| Crystal | Space group | Method | Result |
|---|---|---|---|
| YNb2Si2 | I4/mmm | DFT-r2SCAN | crystal density 5.83 g cm⁻³; energy above the convex hull of competing phases 40 meV per atom; cohesion energy 6.00 eV atom⁻¹; electronic density of states at the Fermi level N(E_F) 0.33 per eV per atom |
| Ba2CoNbO6 | C2/c | r2SCAN+U | ΔE_f -2.77 eV atom⁻¹ |
| ZrCu2P2 | P-3m1 | r2SCAN+rVV10 | V/N 15.3 Å^3/atom |
| ZrTaNbTe6 | P312 | r2SCAN+D4 | crystal density 7.25 g cm⁻³; energy above the convex hull of competing phases 43 meV per atom; electronic density of states at the Fermi level N(E_F) 0.56 per eV per atom |